{"compound": "orthorhombic Be1 Cr1 Cs1 S3", "space_group": "Cmcm, orthorhombic", "method": "r2SCAN meta-GGA", "largest spin moment within a sphere [μB]": 2.80, "mean spin splitting in the top 1 eV of filled states [eV]": 0.014, "mean spin splitting in the bottom 1 eV of empty states [eV]": 0.003, "best other order less best altermagnet [meV per magnetic atom]": 0.0}
{"compound": "needle-like SrHfSe3", "space_group": "Pnma", "method": "r2SCAN+rVV10", "field gradient Vzz (Sr) [×10²¹ V/m²]": -3.10, "field gradient's asymmetry (Sr)": 0.00, "quadrupole coupling size (Sr) [MHz]": 22.8, "highest NQR line (Sr) [MHz]": 3.81, "field gradient Vzz (Hf) [×10²¹ V/m²]": 4.72, "field gradient's asymmetry (Hf)": 0.21}